DFT results

Q: What does r2SCAN give for Sc6Cu2O (P21/c)?
A: The lattice constant a is 6.020 Å, the b is 6.214 Å and the c-axis lattice parameter is 10.58 Å.

Q: What does r2SCAN give for HCrO2 (Cc, no. 9)?
A: The lattice constant a is 5.884 Å, the b is 8.685 Å and the c-axis lattice parameter is 5.691 Å.

Q: What does r2SCAN give for iron-site zinc in edgarite (FeNb3S6) (P6_322, no. 182) (1 in 4) (remark: doubtful: the run may have ended in a false, metastable or unconverged electronic or spin state)?
A: The lattice constant a is 5.782 Å, the c-axis lattice parameter is 11.91 Å, the mean distance between the dopant and its 6 nearest neighbours is 2.489 Å and the atomic volume change ΔΩ/Ω0 is 1.716 %.

Task: estimate the r2SCAN result for PtNi (P2/m, no. 10).
Answer: lattice constant a 6.487 Å, b 2.698 Å, c-axis lattice parameter 9.055 Å, theoretical density 15.96 g/cm³, mean nearest-neighbor separation 2.571 Å and interaxial angle β in the conventional cell 91.49 °

Q: What does r2SCAN give for silver-site lithium in AgBa2 (P-3m1, no. 164) (1 in 9)?
A: The lattice constant a is 4.841 Å, the c-axis lattice parameter is 7.835 Å, the mean distance between the dopant and its 6 nearest neighbours is 3.536 Å and the atomic volume change ΔΩ/Ω0 is 0.846 %.

Q: What does r2SCAN give for GaIn2N3 (C222_1, no. 20)?
A: The lattice constant a is 4.856 Å, the b is 14.40 Å and the c-axis lattice parameter is 4.824 Å.

Q: What does r2SCAN give for Y2PdGa (Fm-3m)?
A: The lattice constant a is 7.089 Å.

Q: What does r2SCAN+rVV10 give for molybdenum-site platinum in MoO3-II (P2_1/m, no. 11) (12.5% Pt)?
A: The lattice constant a is 3.835 Å, the b is 3.726 Å, the c-axis lattice parameter is 7.060 Å, the mean distance between the dopant and its 4 nearest neighbours is 1.908 Å and the atomic volume change ΔΩ/Ω0 is -0.968 %.

Q: What does r2SCAN give for tantalum-site tin in α-Ta2C (P-3m1, no. 164) (1 in 18)?
A: The lattice constant a is 3.113 Å, the c-axis lattice parameter is 4.973 Å, the mean distance between the dopant and its 3 nearest neighbours is 2.429 Å and the atomic volume change ΔΩ/Ω0 is 0.776 %.

Q: What does r2SCAN give for ZnNi6Ta (P4/mmm, no. 123)?
A: The lattice constant a is 3.609 Å and the c-axis lattice parameter is 7.038 Å.

Q: What does r2SCAN+D3(BJ) give for ReW2S6 (Cm, no. 8)?
A: The lattice constant a is 16.41 Å, the b is 3.200 Å, the c-axis lattice parameter is 6.394 Å, the theoretical density is 7.697 g/cm³, the mean nearest-neighbor separation is 2.393 Å and the interaxial angle β in the conventional cell is 106.5 °.

Task: estimate the r2SCAN result for manganese-site molybdenum in L12 Ni3Mn (Pm-3m, no. 221) (1 in 8).
Answer: lattice constant a 3.556 Å, mean distance between the dopant and its 12 nearest neighbours 2.512 Å and atomic volume change ΔΩ/Ω0 0.688 %

Task: estimate the HSE06 result for oxygen-site phosphorus (3-fold site) in La2NaC3O9F (P-6m2, no. 187) (1 in 27).
Answer: lattice constant a 5.102 Å, c-axis lattice parameter 8.834 Å, avg. dopant–NN distance 1.750 Å and atomic volume change ΔΩ/Ω0 2.729 %

Task: estimate the PBEsol result for copper-site nickel (6-fold site) in Cu3Co3S8 (R-3m, no. 166) (1 in 6).
Answer: lattice constant a 6.596 Å, c-axis lattice parameter 16.43 Å, mean distance between the dopant and its 6 nearest neighbours 2.250 Å and atomic volume change ΔΩ/Ω0 -0.873 %

Q: What does HSE06 give for FeNa2Se2 (Ibam, no. 72) (remark: not the ground state)?
A: The lattice constant a is 6.746 Å, the b is 12.01 Å and the c-axis lattice parameter is 5.757 Å.

Task: estimate the r2SCAN result for GaSc2Y2N5 (R3m, no. 160).
Answer: lattice constant a 3.278 Å and c-axis lattice parameter 39.51 Å

Task: estimate the r2SCAN result for Ni4PdS8 (F-43m, no. 216).
Answer: lattice constant a 9.540 Å, theoretical density 4.572 g/cm³, mean nearest-neighbor separation 2.266 Å and shortest interatomic contact 2.255 Å

Task: estimate the r2SCAN result for calcium-site bismuth in CaKCl3 (Cmcm, no. 63) (1 in 6).
Answer: lattice constant a 4.152 Å, b 13.55 Å, c-axis lattice parameter 10.10 Å, mean distance between the dopant and its 6 nearest neighbours 2.920 Å and atomic volume change ΔΩ/Ω0 2.830 %

Q: What does HSE06 give for Si substituting for P in RbAlPH (P63mc) (1 in 18)?
A: The lattice constant a is 3.988 Å, the c-axis lattice parameter is 12.73 Å, the mean distance between the dopant and its 3 nearest neighbours is 2.474 Å and the atomic volume change ΔΩ/Ω0 is 0.660 %.

Task: estimate the HSE06 result for sulfur-site arsenic in alpha-YSF (P4/nmm, no. 129) (1 in 8).
Answer: lattice constant a 3.781 Å, c-axis lattice parameter 6.894 Å, mean distance between the dopant and its 13 nearest neighbours 3.085 Å and atomic volume change ΔΩ/Ω0 1.785 %

Q: What does PBEsol give for InPt6Cr (P4/mmm, no. 123)?
A: The lattice constant a is 3.923 Å and the c-axis lattice parameter is 7.881 Å.

Q: What does r2SCAN+rVV10 give for In3Te4 (R-3m, no. 166)?
A: The lattice constant a is 4.271 Å and the c-axis lattice parameter is 41.22 Å.
Experimentally, it has a = 4.27, c = 40.9 Å (hR7).

Task: estimate the r2SCAN result for Sn2GeSi3N8 (Cm, no. 8).
Answer: lattice constant a 10.09 Å, b 5.824 Å and c-axis lattice parameter 5.910 Å

Q: What does PBEsol give for Ga8NiLa2 (Cmmm, no. 65)?
A: The lattice constant a is 6.109 Å, the b is 6.119 Å and the c-axis lattice parameter is 11.35 Å.